DFT results

Q: What does HSE06-D3(BJ)//r2SCAN+rVV10 give for the reaction O-H* + O-Ta(OEt)4* → (O)2Ta(OEt)3* + EtOH (later ligand exchange; following O-H* + Ta(OEt)5 → O-Ta(OEt)4* + EtOH; the grafted Ta is bonded to one O and one OH of the surface) on amorphous SiO2 with 4.1 OH per nm² (1.45 nm² cell) (remark: one patch of a glass that a learned potential made)?
A: The theoretical pre-reaction bandgap of the thin slab with surface states included is 5.97 eV, the position of the slab's highest filled level on the vacuum scale prior to the reaction step is -7.31 eV, the energy of the slab's lowest unoccupied state relative to the vacuum level before reaction is -1.35 eV, the theoretical thin-slab Eg at the TS including surface states is 6.25 eV, the theoretical E_gap (thin slab, incl. surface states, after reaction, any gas product removed) is 6.36 eV and the position of the slab's highest filled level on the vacuum scale following the reaction and release of any volatile product is -7.63 eV.